First-principles data

Task: estimate the MACE-MPA-0 (machine-learned potential) result for intermetallic Mn2Ir4GaAl [P4/mmm].
Answer: volume 14.0 Å^3/atom

Task: estimate the PET-OMAD-S (machine-learned potential) result for Y4SiPTe2 [Imma].
Answer: wavenumber of the lowest-lying optical phonon at the Brillouin zone centre (negative if imaginary) 65.19 cm-1

Q: What does DFT (r2SCAN) give for HFeOSe [Pm] (-3% biaxial strain in the (010) plane) (remark: doubtful: two programs disagree under PBEsol)?
A: The unit-cell parameter b is 3.167 Å and the maximum distance from Fe to its first-shell neighbors is 2.046 Å.

Q: What does SevenNet-0 (machine-learned potential) give for Cs3TeO4F [I4/mcm] (remark: without LO-TO splitting)?
A: The maximum zone-center phonon frequency (no LO-TO splitting) is 767 cm-1.

Q: What does B3LYP give for Cd2Mg6S5Te3 [P3m1] ((0001) in-plane biaxial strain of -1%)?
A: The computed E_g^dir is 1.684 eV.

Task: estimate the DFT (LDA) result for SnGe3S4 [Pmmm].
Answer: volume 19.7 Å^3/atom

Q: What does DFT (r2SCAN) give for the zirconium iron boride ZrFe5B2 [Immm]?
A: The calculated density is 7.276 g/cm3, the nearest-neighbor distance averaged over all atoms is 2.231 Å, the lattice parameter a is 3.207 Å, the unit-cell parameter b is 6.586 Å, the unit-cell edge length c is 8.473 Å and the average distance from the Zr site to its 20 nearest neighbors is 2.973 Å.

Task: estimate the DFT (r2SCAN) result for LiAs3O8 [C2/m] (-1.5% biaxial strain in the (001) plane).
Answer: computed E_g^dir 2.184 eV

Task: estimate the DFT (r2SCAN) result for nickel digermanide [Cmce].
Answer: maximum distance from Ge to its first-shell neighbors 3.062 Å

Q: What does SCAN give for HgGa4As4Se [R3m] (remark: doubtful: it includes the strain energy of another functional's geometry)?
A: The E_f is -0.34 eV/atom.

Task: estimate the PBE0-1/3 result for the magnesium beryllium mercury selenide MgBeHg4Se6 [P3m1].
Answer: computed E_g^dir 1.511 eV

Q: What does hybrid DFT (HSE06) give for Sc2PBi [P63/mmc] (remark: without LO-TO splitting)?
A: The maximum zone-center phonon frequency (no LO-TO splitting) is 298 cm-1.

Task: estimate the PET-OMat-S (machine-learned potential) result for Ga3Al3N5P [Pmm2] (-1.5% [010] uniaxial strain, lateral dimensions fixed).
Answer: elastic strain energy 2.358 meV/atom and σ (uniaxial, tension positive) -4.090 GPa

Task: estimate the PBEsol+D3 result for Rb2BaSiSe4 [I-42m] (remark: doubtful).
Answer: hole eff. mass (directional harmonic avg.) 1.176 m₀

Task: estimate the DFT (PBEsol) result for intermetallic Au2CuIn [P4/mmm] (in the Ni2CuIn lattice).
Answer: 589 nm reflectivity 79.62 %, refractive index n (λ = 589 nm) 0.672, imaginary part of the refractive index at 589 nm 3.224, refractive index n (λ = 193 nm) 1.667 and imaginary part of the refractive index at 193 nm 1.515

Q: What does DFT (r2SCAN) give for the zirconium vanadium fluoride ZrVF6 [I4/mmm]?
A: The lattice parameter a is 5.759 Å, the unit-cell edge length c is 8.142 Å, the calculated density is 3.150 g/cm3 and the nearest-neighbor distance averaged over all atoms is 2.023 Å.

Task: estimate the DFT (r2SCAN) result for chalcopyrite copper aluminum diselenide ((100) in-plane biaxial strain of +3%).
Answer: electron effective mass 0.15 m₀

Q: What does DFT (PBEsol) give for the lead cadmium telluride PbCdTe2 [C2/m]?
A: The electronic density of states near the Fermi level (within about 0.4 eV) is 0.182 states/eV per atom.

Q: What does DFT (r2SCAN) give for SrHfS3 [Cmcm]?
A: The E_f is -2.07 eV/atom.

Task: estimate the MACE-MPA-0 (machine-learned potential) result for the cesium copper zirconium telluride Cs2Cu2ZrTe4 [C222].
Answer: E_f -0.71 eV/atom

Q: What does DFT (PBEsol) give for InGa2Al3As6 [P3m1]?
A: The E_f is -0.33 eV/atom.

Task: estimate the DFT (r2SCAN) result for PtIn2SnO6 [R3].
Answer: volume 12.8 Å^3/atom

Q: What does DFT (PBEsol) give for the barium strontium manganese oxide BaSrMn4O8 [P-31m]?
A: The electronic density of states near the Fermi level (within about 0.4 eV) is 0.417 states/eV per atom, the spin polarization near the Fermi level is 80.97 % and the largest single-site spin moment (m_max) is 3.514 μB.

Task: estimate the DFT (r2SCAN) result for MnZn12 [Im-3].
Answer: electronic density of states near the Fermi level (within about 0.4 eV) 0.355 states/eV per atom, spin polarization near the Fermi level -9.87 % and largest single-site spin moment (m_max) 3.611 μB

Task: estimate the RPA@r²SCAN result for BiP [P21/m] (at 0.5 GPa) (remark: doubtful: it includes the strain energy of another functional's geometry).
Answer: enthalpy with the C2/m phase taken as zero 7.04 meV/atom

Task: estimate the TM result for the vanadium chromium phosphide VCrP [P-62m].
Answer: electronic density of states near the Fermi level (within about 0.2 eV) 0.899 states/eV per atom

Task: estimate the PET-MAD-S 1.6 (machine-learned potential) result for RbNaPo [P4/nmm].
Answer: bulk modulus B_0 15 GPa

Q: What does rVV10 give for XeCl4 [I4/m] (under 4 GPa)?
A: The hole eff. mass (directional harmonic avg.) is 1.133 m₀, the elastic constant C11 is 59.20 GPa, the elastic constant C12 is 17.79 GPa, the elastic constant C13 is 8.41 GPa and the elastic constant C33 is 58.57 GPa.

Task: estimate the DFT (PBEsol) result for YCoMn [Pmma] (remark: without LO-TO splitting).
Answer: maximum zone-center phonon frequency (no LO-TO splitting) 352 cm-1

Q: What does hybrid DFT (HSE06) give for TiNbGa2As2 [P4mm] (on the lattice of TiNbSi2As2)?
A: The elastic constant C33 is 275.0 GPa, the elastic constant C44 is 58.87 GPa, the ν_VRH is 0.297, the longitudinal sound speed in the polycrystalline material is 6.075 km s⁻¹, the polycrystalline transverse sound velocity is 3.265 km s⁻¹ and the θ_D from elastic constants is 433.8 K.

Task: estimate the DFT (r2SCAN) result for Al6AsP5 [Cm].
Answer: hole eff. mass (directional harmonic avg.) 0.348 m₀

Task: estimate the PET-OMat-S+D3(BJ) (machine-learned potential) result for SbAsTe3 [P1].
Answer: polycrystalline transverse sound velocity 1.465 km s⁻¹ and θ_D from elastic constants 155.3 K